First-principles data

formula  system  theory  remark  classical activation energy for hole capture at charge -2, from the CC diagram [eV]
monoclinic HfO2  complex of N in an interstitial position and H in an interstitial position (N_i–H_i), overall spin moment 1 μB when the defect charge is -1, 0 μB when it is -2, metastable arrangement when it is -2  DD-r2SCAN  one charge is never the lowest (negative U); the same atoms are lower as another defect; the host also self-traps holes; from an extrapolated curve; such barriers missed their lab check, and real ones can be far lower  0.68